{"formula": "LaAs2", "sg": "P21/c", "case": "(010) surface, 3.4 Å film", "xc": "r²SCAN", "average nearest-neighbor distance [Å]": 2.587, "film thickness (nucleus to nucleus) [Å]": 1.623, "closest atom–atom distance [Å]": 2.361}
{"formula": "HfTaSe2Te2", "sg": "P-1", "case": "neutral Se antisite on the Te site (next to 1 Hf and 2 Ta), vs. pure elements, 24 atoms/cell", "xc": "r²SCAN", "remark": "doubtful: it includes the strain energy of another functional's geometry", "formation energy [eV]": -0.84}
{"formula": "Pd2P", "sg": "Cmc21", "case": "Te-on-P substitution (9-fold site), dopant: Te, 12.5%", "xc": "BEEF-vdW", "mean density of states in a window of roughly ±0.4 eV centred on E_F [states/eV per atom]": 0.345}
{"formula": "Zr5NiSb3", "sg": "P63/mcm", "case": "Sc-on-Zr substitution (8-fold site), substituted fraction x = 1/20", "xc": "HSE12s", "mean density of states in a window of roughly ±0.4 eV centred on E_F [states/eV per atom]": 0.512}
{"formula": "ZrSn4S10", "case": "Cl substituting for S (site 2 of 5) in a sheet, 1 in 20", "xc": "optB88-vdW", "remark": "doubtful", "electron work function [eV]": 5.73}
{"formula": "CaLa3Te4", "sg": "P63/mmc", "case": "neutral La self-interstitial, 64-site supercell", "xc": "HSE", "mean density of states in a window of roughly ±0.4 eV centred on E_F [states/eV per atom]": 0.508}
{"formula": "Sc4SbS2", "sg": "Cmcm", "xc": "PET-MAD-S 1.6 (machine-learned potential)", "E_form [eV per atom]": -1.60}
{"formula": "ZrNb3CN3", "sg": "P3m1", "case": "neutral C vacancy defect, vs. pure elements, 32 atoms/cell", "xc": "PET-OMAD-S (machine-learned potential)", "formation energy [eV]": 1.17}